Computed values

Crystal & Space group & Theory & Result \\
\hline
Co$_2$FeAu$_3$O$_6$ & C2/m & r²SCAN+U & crystallographic density D$_x$ 10.39 g cm⁻³; formation energy with respect to competing phases 20 meV/atom \\
PbLaCuSe$_3$ & Pnma & HSE06 & mean atomic volume 25.1 Å³/atom \\